DFT results

Formula	Space group	System	experiment	Functional	Result
Ba2SbI	Fm-3m	-	-	diffusion Monte Carlo on cohesion (with LDA's fixed nodes, against r2SCAN)	ΔE_coh (DMC − DFT) -0.01 eV per atom
KCrF4	P-62m	-	-	DFT (r2SCAN)	calculated direct gap Eg^dir 2.85 eV
La4CuCoO8	C2/m	-	-	r2SCAN+U	density 6.94 g/cc; formation energy ΔEcp relative to the most competing phases 22 meV atom⁻¹
ordered K0.5Na0.5MnO2	Pmn2_1	-	-	r2SCAN+U+rVV10	formation energy ΔEcp relative to the most competing phases 10 meV atom⁻¹
Tl5Lu3Y2O10	C2/m	-	-	HSE06+D3	volume 16.4 Å³ per atom
Li2CoZrO4	I-4m2	-	-	r2SCAN+U	formation energy per atom -2.57 eV per atom
CuO	P6_222	-	CuO (C2/c): cohesive energy 744.8 kJ/mol (298 K); CuO (tenorite, C2/c): density 6.4 g/cm³	DFT (PBE)	density 6.50 g/cc; formation energy ΔEcp relative to the most competing phases 101 meV atom⁻¹; atomization energy per atom 3.79 eV per atom; DOS(EF) 0.53 per eV per atom
FeIr3	Pm-3m	-	-	DFT (r2SCAN)	net spin moment 0.00 μB per atom
Cs2Ag2F5	P4/mmm	-	-	DFT (r2SCAN)	formation energy per atom -2.06 eV per atom
LaMg2H7	P4_12_12	-	-	DFT (r2SCAN)	formation energy per atom -0.43 eV per atom
TlLu(PO4)2	C2/m	compare: mixture	-	LDA against the same mixture	ΔE_LDA vs. competing-phase mixture 58 meV atom⁻¹
Na2CuFeO4	P2/m	-	-	r2SCAN+U	largest atomic magnetic moment 4.01 μB; spontaneous magnetization 0.00 T; E(lowest non-FM order) − E(FM) -2 meV per magnetic atom